- CF3C(O)CHC(CF)O adsorbed on Ru(0001): r2SCAN+rVV10//rev-vdW-DF2 (remark: the same calculation in rev-vdW-DF2 missed its lab check) E_f (vs. H₂O(g), CH₄(g), HF(g), H₂(g)) 7.90 eV